Calculated properties

B substituting for C close to the interface between SiO2 and 4H-SiC(11-20), Δz = 2.2 Å into 4H-SiC from interface 1 by TASK (remark: one site in one model; shallow levels aren't counted; includes a wider rearrangement of the stack) → most stable defect charge state at the valence-band edge of 4H-SiC 1 e, q(E_F = E_C), 4H-SiC -1 e